{"formula": "Ca2SnO4 (calcium orthostannate)", "sg": "Pbam", "case": "P-for-O substitution (4-fold site), 1 in 16", "xc": "r2SCAN+rVV10", "energy of substitution [eV]": 6.40}
{"formula": "BaCaGe", "sg": "Pnma", "case": "(100) surface, 17.0 Å film", "xc": "HSE06", "remark": "doubtful: the gap is so narrow that the bands may be crossed or inverted", "computed electronic band gap [eV]": 0.11}
{"formula": "Sr2Pt3Sn", "sg": "R-3m", "case": "K substituting for Sr, 1 in 8", "xc": "PBEsol", "energy of substitution [eV]": 1.44}
{"formula": "Pd7BiTe2", "sg": "I4/mmm", "xc": "HSE06", "remark": "doubtful: it includes the strain energy of another functional's geometry", "formation energy per atom [eV per atom]": -0.45}